RbTaTeO6(013) (Imma)
functional: r2SCAN meta-GGA
remark: may be polar
surface energy: 1.17 J/m²